Computed values

| Crystal | Symmetry | Case | Theory | Remark | Result | experiment |
|---|---|---|---|---|---|---|
| hexagonal diamond Sn | - | - | MACE-MPA-0 (machine-learned potential) | - | lowest optical phonon at the zone centre (negative if imaginary) 38.46 cm⁻¹ | - |
| VSi4C4Sn | P3m1 | - | PET-OMat-S (machine-learned potential) | - | lowest optical phonon at the zone centre (negative if imaginary) -43.39 cm⁻¹ | - |
| ZrCl4 | P2/c | biaxially strained by -3.6% in the (001) plane | PBE+D3(BJ) | - | lowest optical phonon at the zone centre (negative if imaginary) 51.89 cm⁻¹; mean electronic relative permittivity 3.531; long-wavelength refractive index (mean over directions) 1.879 | - |
| HfO2 | P42/nmc | at 4 GPa | PBE | - | lowest optical phonon at the zone centre (negative if imaginary) 78.44 cm⁻¹; mean electronic relative permittivity 5.045; long-wavelength refractive index (mean over directions) 2.246; birefringence (extraordinary less ordinary index) -0.110 | HfO2 (phase not stated) at ambient pressure: electronic permittivity 4 (refractive index squared), refractive index 1.95 (infrared) |
| W3MoO12 | P4 | - | PET-MAD-S 1.6 (machine-learned potential) | - | lowest optical phonon at the zone centre (negative if imaginary) -151.8 cm⁻¹ | - |
| Zn3WS6 | Fm-3m | - | PET-OMat-S (machine-learned potential) | - | lowest optical phonon at the zone centre (negative if imaginary) -203.2 cm⁻¹ | - |
| NaNbS2 | P63/mmc | biaxially strained by +3% in the (10-10) plane | revPBE | - | lowest optical phonon at the zone centre (negative if imaginary) 40.40 cm⁻¹ | - |
| NaCl-type YbSe | - | biaxially strained by +2% in the (001) plane | PBEsol | - | lowest optical phonon at the zone centre (negative if imaginary) 118.1 cm⁻¹; mean electronic relative permittivity 6.021; long-wavelength refractive index (mean over directions) 2.454; birefringence (extraordinary less ordinary index) 0.015 | - |
| In2AlP2Bi | P3m1 | - | PET-OMAD-S (machine-learned potential) | - | lowest optical phonon at the zone centre (negative if imaginary) 23.40 cm⁻¹ | - |
| Fe2MnNi | P3m1 | - | MACE-MPA-0 (machine-learned potential) | - | lowest optical phonon at the zone centre (negative if imaginary) 80.02 cm⁻¹ | - |
| WMoS4 | P-6m2 | biaxially strained by +1% in the (0001) plane | PBE+D3(BJ) | - | lowest optical phonon at the zone centre (negative if imaginary) 32.25 cm⁻¹ | - |
| La2V2O7 | Fd-3m | - | PET-OMat-S (machine-learned potential) | - | lowest optical phonon at the zone centre (negative if imaginary) -237.2 cm⁻¹ | - |
| BSb | - | atomically thin sheet, biaxial in-plane strain ε = -1% | PBEsol | - | lowest optical phonon at the zone centre (negative if imaginary) 95.18 cm⁻¹ | - |
| YGa2N3 | Cmcm | - | PBE | - | lowest optical phonon at the zone centre (negative if imaginary) -280.3 cm⁻¹ | - |
| CsRbCa2Cl6 | P4/mmm | - | PET-OMat-S (machine-learned potential) | - | lowest optical phonon at the zone centre (negative if imaginary) 13.95 cm⁻¹ | - |
| MnFePtPd | P4mm | - | MACE-MPA-0 (machine-learned potential) | not the ground state | lowest optical phonon at the zone centre (negative if imaginary) 106.0 cm⁻¹ | - |